DFT results

tetragonal AgCuZnGeTe4 (I-4, No. 82), (001) in-plane biaxial strain of +0.75% by MACE-MPA-0 (machine-learned potential) => strain-induced change in total energy 0.408 meV atom⁻¹, average in-plane stress (σxx + σyy)/2 (tensile > 0) 0.292 GPa